Computed values

TaOF2 in P4/mmm, No. 123 was studied in r²SCAN, where its volume per atom equals 16.0 Å³ per atom.
ZrIr2Pt in P4/mmm was studied in vdW-DF-cx, where its volume per atom equals 15.5 Å³ per atom.
Within PBEsol, USbBi in P4/nmm (+1.2% biaxial strain in the (001) plane) is found to have a volume per atom of 27.7 Å³ per atom.
Within PBEsol, SnZn2SeTe2 in P3m1, No. 156 is found to have a volume per atom of 29.9 Å³ per atom.